Computed values

| Formula | Symmetry | System | Theory | Remark | Result |
|---|---|---|---|---|---|
| gaseous Ir(dmae)2 | - | name: bis(2-dimethylaminoethoxo)iridium | G0W0@ωB97X-D3(BJ)//ωB97X-D3(BJ) | not checked against measurements | binding energy of occupied level 19 counted down from the HOMO, degenerate levels counted once 14.4 eV; binding energy of occupied level 20 counted down from the HOMO, degenerate levels counted once 14.5 eV; binding energy of occupied level 21 counted down from the HOMO, degenerate levels counted once 14.9 eV; binding energy of occupied level 22 counted down from the HOMO, degenerate levels counted once 15.9 eV; binding energy of occupied level 23 counted down from the HOMO, degenerate levels counted once 16.6 eV; binding energy of occupied level 24 counted down from the HOMO, degenerate levels counted once 19.2 eV |
| O interstitial near the amorphous ZrO<sub>2</sub>/amorphous Al<sub>2</sub>O<sub>3</sub> interface | - | 2.6 Å deep in the a-Al<sub>2</sub>O<sub>3</sub> layer measured from interface 2, with bonds to 2 Al and 1 O when charged +2, and to 3 Al when charged -2 | TASK | one site in one model; the defect moves or rebonds away from this site; its depth differs with its charge; the same calculation in HSE06 missed its lab check | effective Hubbard correlation energy U of the defect at charge 0 1.01 eV |
| the reaction Rh(EtCp)(CO)2* → Rh(CO)2* + (EtCp)* on Rh(111) precovered with 7.6 CO per nm² | - | 1.57 nm² cell | optB88-vdW//rev-vdW-DF2 | the same calculation in rev-vdW-DF2 missed its lab check on clean surfaces' barriers; any barrier to entering the layer is left out; only an estimate, as no saddle converged | E<sub>TS</sub> relative to the gas-phase reactant -0.22 eV |
| In-Ga-O in the amorphous phase (In:Ga at. ratio 2:1) | - | O atom (bonded to 1 In and 3 Ga; to 3 Ga without the defect; 3.08 Å from the defect) at an O vacancy (charge 0; the missing O was bonded to 2 In and 2 Ga; nearest metals Ga at 1.6 Å, Ga at 1.7 Å, In at 2.6 Å, In at 2.8 Å and Ga at 3.4 Å) | HSE06 on r2SCAN geometries | such values missed their lab check; a learned potential made the glass; includes a lasting rearrangement of the glass | ¹⁷O quadrupole coupling constant (C_Q) 2.50 MHz |
| clean (110) surface of GaAs | - | reaction Te(C2H5)2(g) → TeC2H5* + C2H5* (dissociative adsorption; TeC2H5 goes to the Ga atom and C2H5 to the As atom) at two bonded surface atoms (bare Ga and bare As), 1.35 nm² supercell | transition-state theory on ωB97M-V//r2SCAN+rVV10 | r2SCAN+rVV10 missed its lab check on barriers | log10(k/s⁻¹) from the adsorbed state at 400 °C -3.5; log10(k/s⁻¹) from the adsorbed state at 550 °C -0.4; log10(k/s⁻¹) from the adsorbed state at 700 °C 1.8 |
| the aqueous cleavage of the Si-Si bond of SiH(OH)2-SiH3 (a cluster model of silicon) by water (helped by H3PO4) | - | 3 further explicit waters, etchant at 1 mol/L, direct path with no adduct | ωB97M-V/C-PCM//B3LYP-D4 | this method missed its lab check | free energy of the pre-reaction complex with respect to the isolated reactants at 25 °C 21.2 kJ mol⁻¹; activation free energy with respect to the isolated reactants at 25 °C (Si–Si scission with Si–O formation and 2 H transfers) 102.6 kJ mol⁻¹; G(product complex) − G(separated reactants) at 25 °C -97.6 kJ mol⁻¹ |
| bare monoclinic HfO2(-111) | - | reaction H2S → SH* + H* (dissociative adsorption), 1.31 nm² cell | r2SCAN+rVV10 | - | length of the newly formed H–O bond in the product 0.99 Å; length of the newly formed S–Hf bond in the product 2.56 Å |
| 4H-carborundum | - | Hg<sub>Si</sub> defect, 4H polytype, charge -1, spin 1/2, on the hexagonal site of Si, about C1 symmetry, nucleus: Si with 4 C at 1.85 to 1.89 Å, 1.85 Å from the atom with the most spin | HSE | rough, as it's sensitive to the k-mesh; the isotropic part lacks core polarization | isotropic part of the ²⁹Si hyperfine tensor 27.1 MHz; A<sub>dip</sub>(²⁹Si) (A∥ = A<sub>iso</sub> + 2A_dip) -0.90 MHz |
| [Sn(NO<sub>3</sub>)(OH)(H<sub>2</sub>O)] species in an aqueous medium | - | roughly pyramidal, with the ion at the apex, singlet, ligand bound by 2 O; ligand, in any protonation state: nitrate | B3LYP-D4/C-PCM with no outer waters | - | harmonic wavenumber of the highest-frequency mode 3796 cm^-1 |
| vanadium disilicide (VSi<sub>2</sub>) | P6<sub>2</sub>22, No. 180 | randomly distributed Si vacancies, 18% Si-site defects, equivalent to 12.2 in every 100 lattice sites, spins initialized ferromagnetically | GGA-PBEsol | the lattice partly rebuilt itself on relaxing; a cell changed shape, which a film might not allow | typical nearest-neighbor distance d(V–V) 2.91 Å; typical interatomic distance from vanadium to the closest silicon atom 2.43 Å; typical nearest-neighbor distance d(Si–Si) 2.44 Å |
| Pd2Si | P-62m | Ge migration by the interstitial mechanism | r²SCAN | - | QTAIM charge of Ge in the ground-state configuration 0.37 e; magnetic moment of Ge in the lowest-energy state 0 Bohr magnetons; relaxation volume Ω<sub>rel</sub> of the lowest-energy state 18.2 Å^3; nearest germanium-palladium separation in the lowest-energy state 2.40 Å; nearest germanium-silicon separation in the lowest-energy state 2.82 Å |
| amorphous In-Zn oxide (In:Zn = 2:1) | - | In atom (bonded to 5 O; 3.69 Å from the defect) at an O vacancy with one H 3.7 Å away (charge -1; as H on metal; the missing O was bonded to 1 In and 2 Zn; the metals nearest to the vacant site are Zn at 1.7 Å, In at 1.8 Å, Zn at 1.8 Å, Zn at 3.0 Å and In at 3.4 Å) | HSE06 on r2SCAN geometries | such values missed their lab check, which had only other elements; a learned potential made the glass; it may ionize in a larger cell; metals trap two of the electrons, and in HSE06 such forms are almost never as stable as charge +1 | ¹¹⁵In NQCC (C_Q) -178 MHz |